Calculated properties

- (110) Nd₂SbO surface (P4/nmm, no. 129): DFT-r2SCAN work function Φ 2.33 eV